First-principles data

r2SCAN predicts that Al substituting for Co at the coincidence interface of CoAl(110) with Si-terminated 3C-SiC(111) (substituting on the most open Co site, one antisite atom per 0.90 nm², matched at 8:11 surface cells, rotated by 12.4°, SiC strained by 3.1% and -3.3%) (remark: not checked against measurements; an idealized interface, with no sites tried inside the SiC; the host has moments that may be an artifact; may not be fully relaxed; the interface was relaxed in a higher electronic state) has a segregation energy from a substitutional site in bulk CoAl (negative if bound) of -1.11 eV.